Simulation summary

Crystal & Space group & System & Method & Remark & Result \\
\hline
Ga1 P1 & F-43m & indium on a gallium site at a coherent twin boundary (CTB) on (111), rotation-type twin, total supercell charge 0 & r2SCAN (VASP) & not checked against measurements; no larger than its uncertainty & change in the fault energy per 1% of sites (of the Ga sites, estimated for a dilute random solution) -0.2 mJ/m² \\
asymmetric 43.2° grain boundary (5 -8 4)/(-10 -2 1) (Σ35) in bcc W & - & - & PBEsol + Landauer transport & the same calculation in r2SCAN missed its lab check & specific resistance 1.36 fΩ m²; mean electron reflection probability (incident from the (5 -8 4) grain) 55.1 %; mean electron reflection probability (incident from the (-10 -2 1) grain) 57.1 %; Landauer conductance per area 0.4121 ×10¹⁵ S/m² \\